First-principles data

A chromium atom occupying a germanium lattice site (Cr_Ge) in Ge1 Ni1 Pd1 [P4/nmm] (1-in-8 replacement) was studied in SCAN, where its electronic density of states near the Fermi level (within about 0.4 eV) equals 0.345 states/eV per atom, its spin polarization P close to the Fermi level equals 40.20 %, its total spin moment m_s of the cell equals 3.46 Bohr magnetons and its maximum spin magnetic moment on a single atom equals 3.388 Bohr magnetons.
Within vdW-DF-cx, Fe2NiZnN [P4/mmm] is found to have an electronic density of states near the Fermi level (within about 0.4 eV) of 0.829 states/eV per atom, a spin polarization P close to the Fermi level of -30.68 % and a maximum spin magnetic moment on a single atom of 1.986 Bohr magnetons.
Ge8 Sc3 Y1 [C222] was studied in vdW-DF2, where its electronic density of states near the Fermi level (within about 0.4 eV) equals 0.429 states/eV per atom.
Within HSE03, β1-Ni3Si is found to have an electronic density of states near the Fermi level (within about 0.4 eV) of 0.453 states/eV per atom.
A tin atom occupying an antimony lattice site (Sn_Sb) (site 2 of 2) in As2 Bi1 Sb3 Y6 [P-1] (1-in-12 replacement) was studied in LDA, where its electronic density of states near the Fermi level (within about 0.4 eV) equals 0.211 states/eV per atom.
Within HSE, a rhodium atom occupying an iridium lattice site (Rh_Ir) in B2 Ir2 La1 N1 [I4/mmm] (1-in-10 replacement) is found to have an electronic density of states near the Fermi level (within about 0.4 eV) of 0.113 states/eV per atom.
A neutral palladium vacancy (V_Pd) (site 1 of 4) in La1 Pd9 Y2 [P4/mmm] (24 atoms/cell) was studied in GGA-PBEsol, where its electronic density of states near the Fermi level (within about 0.4 eV) equals 0.466 states/eV per atom.
Within HSE, a neutral zirconium vacancy (V_Zr) (next to 6 N) in C1 N4 Nb1 Zr4 [R-3m] (30 atoms/cell) is found to have an electronic density of states near the Fermi level (within about 0.4 eV) of 0.194 states/eV per atom.
A platinum atom occupying a palladium lattice site (Pt_Pd) in Ge1 Ni3 Pd1 Si1 [P3m1] (1-in-6 replacement) was studied in rev-vdW-DF2, where its electronic density of states near the Fermi level (within about 0.4 eV) equals 0.507 states/eV per atom.
Li substituting for V in D022 VAl3 [I4/mmm] (1 in 9) was studied in mBEEF, where its electronic density of states near the Fermi level (within about 0.4 eV) equals 0.247 states/eV per atom.
Within r²SCAN, Pt substituting for Au in Pd3Au2In3 [P63/mcm] (1 in 8) is found to have an electronic density of states near the Fermi level (within about 0.4 eV) of 0.411 states/eV per atom.
A neutral aluminum vacancy (V_Al) (next to 8 Ag and 4 Al) in Ag6 Al5 [Cm] (33 atoms/cell) was studied in GGA-PBEsol, where its electronic density of states near the Fermi level (within about 0.4 eV) equals 0.317 states/eV per atom.
Within GGA-PBEsol, Ba2Au4AgZn3 [C222] is found to have an electronic density of states near the Fermi level (within about 0.4 eV) of 0.413 states/eV per atom.
A germanium atom occupying an aluminum lattice site (Ge_Al) (next to 2 Al, 4 B and 8 Ru) in Al3 B2 Ru4 [P4/mmm] (1-in-12 replacement) was studied in HSE, where its electronic density of states near the Fermi level (within about 0.4 eV) equals 0.139 states/eV per atom.
A gallium atom occupying a silicon lattice site (Ga_Si) in Pd2 Si1 [Fm-3m] (1-in-8 replacement) was studied in r²SCAN, where its electronic density of states near the Fermi level (within about 0.4 eV) equals 0.416 states/eV per atom.
Within MS0, Al substituting for Si in YPt2Si [Pnma] (1 in 8) is found to have an electronic density of states near the Fermi level (within about 0.4 eV) of 0.362 states/eV per atom.
A tungsten atom occupying a platinum lattice site (W_Pt) in L12 Fe3Pt [Pm-3m] (1-in-8 replacement) was studied in r²SCAN, where its electronic density of states near the Fermi level (within about 0.4 eV) equals 0.901 states/eV per atom, its spin polarization P close to the Fermi level equals -63.43 %, its total spin moment m_s of the cell equals 71.71 Bohr magnetons and its maximum spin magnetic moment on a single atom equals 3.073 Bohr magnetons.
C6 Nb2 Ta3 Ti1 [P1] was studied in r²SCAN, where its electronic density of states near the Fermi level (within about 0.4 eV) equals 0.317 states/eV per atom.
Mo4 Re1 S9 Te1 [Cm] was studied in r²SCAN+D3(BJ), where its electronic density of states near the Fermi level (within about 0.4 eV) equals 0.403 states/eV per atom, its spin polarization P close to the Fermi level equals 8.30 % and its maximum spin magnetic moment on a single atom equals 0.420 Bohr magnetons.
Within GGA-PBEsol, a neutral nitrogen vacancy (V_N) in Ba3 N1 Sn1 [P63/mmc] (30 atoms/cell) is found to have an electronic density of states near the Fermi level (within about 0.4 eV) of 0.714 states/eV per atom.
Ag1 Pd2 Zn1 [Fm-3m] was studied in LDA (VWN), where its electronic density of states near the Fermi level (within about 0.4 eV) equals 0.237 states/eV per atom.
Mo3 Zn1 [Pm-3n] was studied in HSE, where its electronic density of states near the Fermi level (within about 0.4 eV) equals 0.519 states/eV per atom.
Within GGA-PBEsol, Co1 In1 Ni1 Sb1 [Pmma] is found to have an electronic density of states near the Fermi level (within about 0.4 eV) of 0.697 states/eV per atom, a spin polarization P close to the Fermi level of -31.18 %, a shear modulus (VRH average) of 48.80 GPa, an E_VRH of 129.7 GPa, a maximum spin magnetic moment on a single atom of 0.757 Bohr magnetons and a polycrystalline Poisson's ratio ν (Hill average) of 0.329.
Ta1 Te6 Zr2 [C2/m] was studied in SCAN+rVV10, where its electronic density of states near the Fermi level (within about 0.4 eV) equals 0.443 states/eV per atom.
A nickel atom occupying a platinum lattice site (Ni_Pt) (site 4 of 7) in Cu5 Pt7 [P4mm] (14.3% Ni substitution) was studied in GGA-PBEsol, where its electronic density of states near the Fermi level (within about 0.4 eV) equals 1.003 states/eV per atom, its spin polarization P close to the Fermi level equals -10.44 %, its total spin moment m_s of the cell equals 1.155 Bohr magnetons and its maximum spin magnetic moment on a single atom equals 0.607 Bohr magnetons.
Within r²SCAN+D3(BJ)-ATM, a neutral germanium vacancy (V_Ge) in Ge1 Si3 Ti4 [P2/m] (32 atoms/cell) is found to have an electronic density of states near the Fermi level (within about 0.4 eV) of 0.609 states/eV per atom.
Within r²SCAN, Nb substituting for V in Ba2VS4 [I4/mmm] (1 in 5) (remark: doubtful: the average over energy may be far from the value at the Fermi level itself, and can even change the other way) is found to have an electronic density of states near the Fermi level (within about 0.4 eV) of 0.277 states/eV per atom and a spin polarization P close to the Fermi level of 80.73 %.
Cd1 Co3 N1 [Pm-3m] was studied in optB88-vdW, where its electronic density of states near the Fermi level (within about 0.4 eV) equals 1.032 states/eV per atom, its spin polarization P close to the Fermi level equals -35.25 % and its maximum spin magnetic moment on a single atom equals 0.980 Bohr magnetons.
A barium atom occupying a strontium lattice site (Ba_Sr) in As3 Ge1 Pd4 Sr2 [C222] (1-in-6 replacement) was studied in r²SCAN+rVV10, where its electronic density of states near the Fermi level (within about 0.4 eV) equals 0.490 states/eV per atom.
Within HSE, Hf1 N6 Ti3 Zr2 [P2/m] is found to have an electronic density of states near the Fermi level (within about 0.4 eV) of 0.343 states/eV per atom.
bcc Au was studied in optB86b-vdW, where its electronic density of states near the Fermi level (within about 0.4 eV) equals 0.284 states/eV per atom.
Within GGA-PBEsol, a neutral silver vacancy (V_Ag) (site 1 of 3) in Ag3 Ba5 [Fmmm] (32 atoms/cell) is found to have an electronic density of states near the Fermi level (within about 0.4 eV) of 1.030 states/eV per atom.